According to DFT-HSE06, the (010) surface of Ca2ScTaO6 (space group P21/m) (ending in 2 O over ScTa, from the bulk band edges) has an EA of 2.02 eV. At the DFT-HSE06 level, C8H7CoNO5 (space group P-1) shows a theoretical energy band gap of an isolated layer of 3.90 eV. According to PBE0, a scandium-for-magnesium substitution complexed with interstitial hydrogen in magnesium oxide (space group Fm-3m) has a (0/2+) CTL above the VBM of 4.40 eV. According to r2SCAN+rVV10 with HSE06 band edges, antisite potassium on the tin sublattice in K3PaSn2S6 (space group C2/m) has a (1−/0) CTL above the VBM of 0.02 eV and a (1−/0) CTL below the CBM of 2.04 eV. According to DFT-r2SCAN, a (01-11) slab of La6Ti3S14 (space group P3) (terminated by La over 2 S, from the bulk band edges) has an EA of 3.71 eV. According to DFT-r2SCAN, a (112) slab of D022 VPd3 (terminated by VPd3 over VPd3) has a magnetization integrated within the sphere around each topmost V atom of 2.04 μ_B. At the DFT-HSE06 level, a (210) slab of luzonite-type In0.25Ga0.75As (terminated by In (out of InGa) over As, half a layer of Ga and As, from the bulk band edges) shows an IP of 4.71 eV. According to DFT-r2SCAN, a neutral aluminum vacancy defect in Nb3Al2C (space group P4_132) (Al-rich chemical potentials) has a formation energy of the unrelaxed defect of 3.27 eV and a net magnetic moment change Δμ of 0.0 μ_B. According to DFT-r2SCAN, a (112) slab of FeCoAl2 (space group I4/mmm) (terminated by FeCoAl2 over FeCoAl2) has a magnetization integrated within the sphere around each topmost Fe atom of 2.60 μ_B and a magnetization integrated within the sphere around each topmost Co atom of 1.09 μ_B. At the DFT-r2SCAN level, a (22-1) slab of Ba(O2)3 (space group C2/c) (terminated by O over half a layer of O, half a layer of O and BaO) shows a work function φ of 4.66 eV. At the DFT-r2SCAN level, the (001) surface of Sc5RuGa4 (space group P4/mmm) (ending in Ga over Sc, Ga, Sc, Ga and Sc) shows a work function φ of 4.07 eV. At the r2SCAN with HSE06 band edges level, interstitial hydrogen in Ba2Ti4O9F2 (space group C2/m) (under the most favorable growth conditions for the defect) (remark: further charges may be stable) shows a midgap formation energy of -0.09 eV.